HfTi3C2 (space group P-3m1), neutral C vacancy (next to 2 Hf and 4 Ti), 36-atom cell, from the pure elements; PET-OMAD-S (machine-learned potential); defect formation energy 2.80 eV